DFT results

O3 Sr1 Ti1 (#160) by HSE06 → computed band gap 3.59 eV; vs measured: O3 Sr1 Ti1 (cubic perovskite): band gap = 3.3 eV (stated as direct at zone centre)
MoSnTe4 (P3m1) by PBE → mean density of states in a window of roughly ±0.2 eV centred on EF 0.679 states/eV per atom
B1 Si2 Ti6 (#189), strained +3% in shear between [1-100] and [0001] by PW91 (remark: doubtful: it includes the strain energy of another functional's geometry) → ΔE vs. the undeformed cell 4.979 meV/atom
Hf1 O6 Sr2 Zr1 (#12) by MS2 → directionally averaged hole effective mass (harmonic mean) 2.091 m_0
Ba2Co2O5 (Ima2) by PBE+U → highest spin magnetic moment among all atomic sites 2.620 Bohr magnetons
Ge1 Mg2 O6 Sn1 (#146), biaxially strained by +0.5% in the (0001) plane by rigid-ion Morse (force field) → V/N 10.7 Å^3/atom
In2 P1 Sb1 (#123) by PBEsol → bulk modulus B 67 GPa
Cu1 N2 Rb1 Ti1 (#115) by PBEsol (remark: doubtful: the cell is unstable against strain in DFT) → elastic stiffness constant C11 184.8 GPa, elastic stiffness constant C12 80.16 GPa, elastic stiffness constant C13 23.98 GPa, elastic stiffness constant C33 121.0 GPa, elastic stiffness constant C44 -5.95 GPa
Ag1 O2 (#227) by WC → formation enthalpy 0.30 eV per atom
S3 Se1 Ti1 W1 (#156), P = 6 GPa by rev-vdW-DF2 → V/N 17.2 Å^3/atom
In1 Ir4 Li1 O8 (#216), biaxially strained by -2% in the (001) plane by PBE → mean density of states in a window of roughly ±0.4 eV centred on EF 0.304 states/eV per atom, ΔE vs. the undeformed cell 4.910 meV/atom, average in-plane stress (tensile positive) -2.948 GPa
CdZnSe2 (R3m), +2% biaxial strain in the (0001) plane, other dimensions held by LDA → ΔE vs. the undeformed cell 7.643 meV/atom, average in-plane stress (tensile positive) 2.588 GPa
10H-SiC (#156), uniaxially strained by +1% along [1-100] by PET-OMAD-S (machine-learned potential) → ΔE vs. the undeformed cell 1.422 meV/atom, σ_uniaxial (tensile > 0) 4.388 GPa
YGe2SbTe5 (P3m1) by GLLB-SC → electron effective mass m* 0.29 m_0
Nb1 O5 Ta1 (#26) by PBEsol (remark: without LO-TO splitting) → highest phonon wavenumber at q = 0 (without LO–TO splitting) 998 cm-1
C1 Ga4 (#215) by PBE (remark: doubtful: it includes the strain energy of another functional's geometry) → formation enthalpy 0.50 eV per atom
Ag1 F4 Sc1 (#166) by PBE → formation enthalpy -2.88 eV per atom
ScGaAl2N4 (Pm) by PBE (remark: doubtful) → directionally averaged hole effective mass (harmonic mean) 1.528 m_0
Cu5 S2 Se2 Te1 (#160) by PET-OMat-S (machine-learned potential) → VRH shear modulus G 9.58 GPa, VRH-averaged elastic modulus E 27.53 GPa, elastic stiffness constant C11 81.55 GPa, elastic stiffness constant C12 67.63 GPa, elastic stiffness constant C13 61.70 GPa, elastic stiffness constant C33 102.5 GPa
Ge1 Pt2 Si1 Ti2 (#115), (001)-plane biaxial strain: +1.5%, cell clamped out of plane by PBEsol → wavenumber of the lowest-lying optical phonon at the Brillouin zone centre (negative if imaginary) 109.5 cm-1
O4 Si1 Sn1 (#82) by PBE → static k value 5.1
MgZnO2 (R-3m), +2% uniaxial strain along [0001], other dimensions held by PBEsol → wavenumber of the lowest-lying optical phonon at the Brillouin zone centre (negative if imaginary) 98.27 cm-1, ⟨ε∞⟩ 4.162, long-wavelength index of refraction (isotropic average) 2.040, birefringence (ne − no) -0.029
K1 La1 O6 Ru2 (#123), uniaxially strained by +2.4% along [001] by SevenNet-0 (machine-learned potential) → V/N 12.7 Å^3/atom
Nb1 O8 Sc2 Ta1 (#30) by MACE-MPA-0 (machine-learned potential) (remark: without LO-TO splitting) → highest phonon wavenumber at q = 0 (without LO–TO splitting) 813 cm-1
Ge1 Si1 V6 (#187) by PET-OMAD-S (machine-learned potential) → formation enthalpy -0.29 eV per atom
As2 Mn3 P2 W1 (#6), (001)-plane biaxial strain: +3.6%, cell clamped out of plane by PET-OMat-S (machine-learned potential) → ΔE vs. the undeformed cell 28.57 meV/atom, average in-plane stress (tensile positive) 8.061 GPa
Hf1 O4 Sn1 (#115) by RPBE (remark: doubtful: it includes the strain energy of another functional's geometry) → formation enthalpy -2.32 eV per atom
Cd2 Hg1 S1 Te2 (#156) by PBEsol → length of lattice vector a 4.432 angstrom, lattice parameter c 10.90 angstrom, theoretical density 6.386 g/cm³, ⟨dNN⟩ 2.673 angstrom
Bi6 Se5 Te1 (#156) by PBE+D3(BJ) → V/N 29.8 Å^3/atom
4H-Ag (#194), strained +6.75% in shear between [1-100] and [0001] by RPBE+D3 (remark: doubtful) → average vF 12.95 10⁵ m/s
Al2 Ga1 In1 N4 (#156), biaxially strained by +2% in the (11-20) plane by PBEsol → electron effective mass m* 0.20 m_0
Al3 Ga1 Sb4 (#38) by mBJ → computed lowest direct band-gap energy E_dir 1.125 eV